Compound, Space group, System, Functional, Theoretical band gap E_g [eV]
WTiO5, C2, lattice parameters set to HfWO5 values, PBEsol, 1.81